At the PBE+D3(BJ) level, a 2D sheet of GaTe (gallium telluride) shows an electron affinity of 3.73 eV. According to DFT-r2SCAN, the (010) surface of monoclinic KO3Cl (14.0-Å-thick slab) has an electron affinity of 1.26 eV. According to HSE06@PBE, a 2D sheet of SnPtSSe3 [C2/m] (2-layer) has an electron affinity of 4.83 eV. At the HSE06+D3(BJ) level, the (10-10) surface of K2Pb2Si2O7 [P-3] (5.0-Å-thick slab) shows an electron affinity of 1.27 eV. According to DFT-PBEsol, the (110) surface of PdPtS2 [Pmm2] (15.1-Å-thick slab) has an electron affinity of 5.30 eV. At the r2SCAN+rVV10 level, a 2D sheet of GeSb2Te4 (GST124) [R3m] (2-layer) (remark: doubtful) shows an electron affinity of 5.16 eV. According to DFT-r2SCAN, the (11-20) surface of CuPt-ordered Ga2PAs (3.9-Å-thick slab) has an electron affinity of 3.65 eV. At the DFT-r2SCAN level, a thin film exposing the (11-20) face of SrPbCl4 (approximately 8 Å thick, {110} in cubic notation, with mercury replacing the outermost lead) shows an electron affinity of 3.89 eV. At the PBE0@PBE level, the (010) surface of In3Al2GaP3As3 [Cm] (18.4 Å film) shows an electron affinity of 3.58 eV. At the LAK level, a sheet of SnBiSbS4 (remark: doubtful) shows an electron affinity of 4.93 eV. According to PBEsol+D3, the (010) surface of SnSiO4 [Cmmm] (9.8-Å-thick slab) has an electron affinity of 5.84 eV. According to DFT (LDA), the (100) surface of ThOSe (thorium oxyselenide) [P4/nmm] (10.0-Å-thick slab) has an electron affinity of 3.21 eV. According to DFT-PBEsol, the (11-20) surface of SnGe3 [P3m1] (4.2 Å film, hydrogen-capped) has an electron affinity of 2.86 eV. At the HSE06@PBE level, a sheet of Mg4I5Br3 shows an electron affinity of 2.19 eV. According to DFT-HSE06, a sheet of tetradymite-type Sb2SeTe2 [R-3m] (2 layers) has an electron affinity of 4.31 eV. According to SCAN, the (010) surface of Sc3InN4 [P21/m] (6.5-Å-thick slab) has an electron affinity of 3.15 eV.